Calculated properties

crystal	symmetry	theory	remark	ΔH_f [eV per atom]	experimental value
FeNiPt₆	I4/mmm, no. 139	r²SCAN	-	-0.20	-
Li4SnS4	I-42m	PET-OMAD-S (machine-learned potential)	-	-0.97	-
Mo₃Ru₂Ni	P6̄m2, no. 187	r²SCAN	-	0.14	-
Pt₂Cu₃Ag₂	R3m, no. 160	r²SCAN	-	-0.04	-
Pb4HgS4Te	I4/m	HSE06	doubtful: it includes the strain energy of another functional's geometry	-0.39	-
Ir12Co2Ni	I4/m	PET-OMat-S (machine-learned potential)	-	0.00	-
PbCuF₄	C2/m, no. 12	PBEsol	-	-1.92	-
Ba₂PbO₂S₂	P2₁/m, no. 11	PBEsol	-	-1.65	-
RuPt₂NiAl₄	Cmmm, no. 65	LDA	doubtful: it includes the strain energy of another functional's geometry	-0.86	-
HgIn4P4Te	R3m	HSE06	-	-0.29	-
YLuC₃N₆	R3, no. 146	WC	doubtful: it includes the strain energy of another functional's geometry	-0.79	-
MgNi₆As₄	P6̄m2, no. 187	r²SCAN	doubtful: it includes the strain energy of another functional's geometry	-0.30	-
WVRe₂Te₈	Imm2, no. 44	LDA	doubtful: it includes the strain energy of another functional's geometry	0.10	-
Cu2GeTe3	Cc	PET-OMAD-S (machine-learned potential)	-	-0.04	Cu2GeTe3 (phase not stated): formation enthalpy = -92 kJ/mol (298 K, EMF)
SrCu₂GeTe₄	I4̄2m, no. 121	r²SCAN	doubtful: it relaxed to a cell whose proportions differ from the given one's by over 8%	-0.49	-
Sr₈RuRhO₁₂	R3̄, no. 148	r²SCAN	-	-2.61	-
SrScNi2Ga2	P-3m1	rev-vdW-DF2	-	-0.54	-
WIr2Co	Amm2	LDA	doubtful: it includes the strain energy of another functional's geometry	-0.26	-
C18H10Cl2O2S2	P21/c	LDA	doubtful: it includes the strain energy of another functional's geometry	-0.13	-
ZrSn2S4Se2	Cm	rev-vdW-DF2	-	-0.80	-
Y8Te3Se	Amm2	PBEsol	-	-0.95	-
Ca₂GeSe₄	Cmmm, no. 65	AM05	doubtful: it includes the strain energy of another functional's geometry	-1.12	-
Zn6S5Te	R3	WC	-	-0.70	-
Fe₅Pt₂	C2/m, no. 12	LDA	doubtful: it includes the strain energy of another functional's geometry	-0.01	-